Compound, Symmetry, Theory, r2SCAN Sommerfeld coefficient [mJ/(mol K²)]
Ti3C2N, Immm, r²SCAN with the coupling to phonons, 4.84